Simulation summary

Compound & Space group & Functional & Heat of formation [eV/atom] \\
\hline
Gd₂La₃Ir₂ & C2/c, monoclinic & PBE+U & -0.5 \\
HfSn₂S₂Se₄ & P3m1, trigonal & rev-vdW-DF2 & -0.7 \\